r2SCAN+rVV10 on rescaled PBEsol geometries gives the [0001] step on the (10-10) surface of Co (cobalt metal) (P63/mmc, no. 194) (one-layer step derived from non-reconstructed vicinal (3-1-20), 6.1 Å terraces capped by a narrowly spaced plane pair, second most energetically favorable edge termination at the PBEsol level, its lowest-coordination site being Co with 5 nearest neighbors) (remark: this method missed its lab check; a single point with large forces left, so relaxing it would change the energy) a step energy per repeat unit along the edge of 1010 meV and a step energy per unit length of 252.2 meV/Å.